DFT results

Within PBEsol, Fe_{Co} (next to 12 Co) in Co7Pt [No. 225] (1 out of 28) is found to have a D(E) averaged from about 0.4 eV below to about 0.4 eV above EF of 1.132 states/eV per atom, a spin polarization ratio near the Fermi energy of -60.41 %, a net spin magnetization integrated over the cell of 49.28 Bohr magnetons and a largest local magnetic moment (spin contribution) of 2.783 Bohr magnetons.
Neutral V_{Ti} (site 3 of 4) in ordered Hf0.125Ti0.875N [No. 65] (supercell of 32 atoms) was studied in HSE06, where its D(E) averaged from about 0.4 eV below to about 0.4 eV above EF equals 0.277 states/eV per atom.
Neutral Ni_{Ge} in InNiGe [No. 216] (supercell of 24 atoms) was studied in r²SCAN, where its D(E) averaged from about 0.4 eV below to about 0.4 eV above EF equals 0.480 states/eV per atom.
Within OFR2, K_{Sr} in Sr2Pd6Ge3 [No. 157] (1 out of 6) is found to have a D(E) averaged from about 0.4 eV below to about 0.4 eV above EF of 0.494 states/eV per atom.